DFT results

Crystal  Case  Theory  Remark  Isotropic ⁶⁹Ga hyperfine coupling [MHz]  Principal ⁶⁹Ga hyperfine value (smallest in size) [MHz]  Principal ⁶⁹Ga hyperfine value (middle in size) [MHz]  Principal ⁶⁹Ga hyperfine value (largest in size) [MHz]
Ga2O3 in the amorphous state  Ga atom (neighbours O at 1.82, 1.89 and 1.92 Å; nearest metal Ga at 3.02 Å; 1.72 Å from the defect) with the most spin in its sphere at an O vacancy (charge +1; the missing O was bonded to 3 Ga; nearest metals Ga at 1.7 Å, Ga at 2.0 Å, Ga at 2.3 Å, Ga at 3.1 Å and Ga at 3.2 Å)  LAK on r2SCAN geometries  not checked against measurements; a learned potential made the glass; the isotropic part lacks core polarization; this form is never the stable one in HSE06  3261  3179  3182  3421